{"formula": "low-density a-InGaZnO₄ model with ρ = 5.53 g·cm⁻³", "case": "O atom (bonded to 3 In and 1 Ga at 1.96 to 2.23 Å), melt-quench model no. 8, without defects", "xc": "LAK on r²SCAN geometries", "remark": "such values missed their lab check; a learned potential made the glass", "electric quadrupole coupling constant C_Q of the O-17 nucleus [MHz]": -1.83}